Computed values

La2Rh3C2 in P2_1/c, no. 14 | DFT (r2SCAN) | magnetization M: 0.0 Bohr magnetons per atom
La2PNSe4 in P2_1, no. 4 | r2SCAN+rVV10 | magnetization M: 0.0 Bohr magnetons per atom
Ac2CuFeO6 in R-3, no. 148 | r2SCAN+U | magnetization M: 0.3 Bohr magnetons per atom
Ag2PtO3 in C2/m, no. 12 | DFT (r2SCAN) | magnetization M: 0.0 Bohr magnetons per atom
LaAl(BO3)2 in C2/c, no. 15 | r2SCAN+rVV10 | magnetization M: 0.0 Bohr magnetons per atom
ScBeCCl in P6_3mc, no. 186 | DFT (r2SCAN) | magnetization M: 0.0 Bohr magnetons per atom
CrTiF8 in P-1 | r2SCAN+U+rVV10 (remark: the magnetic order is undecided) | magnetization M: 0.2 Bohr magnetons per atom
Sc2AlN3 in P6_3/mmc, no. 194 | DFT (r2SCAN) | magnetization M: 0.0 Bohr magnetons per atom
Ruddlesden–Popper Sr3Ti2O7 in I4/mmm, no. 139 | r2SCANh | magnetization M: 0.0 Bohr magnetons per atom
BeAlBO4 in Cmcm, no. 63 | DFT (r2SCAN) | magnetization M: 0.0 Bohr magnetons per atom
Ca2RhSi in P4/nmm, no. 129 | DFT (r2SCAN) | magnetization M: 0.1 Bohr magnetons per atom
CaY3H8 in Pm-3m | DFT (r2SCAN) | magnetization M: 0.0 Bohr magnetons per atom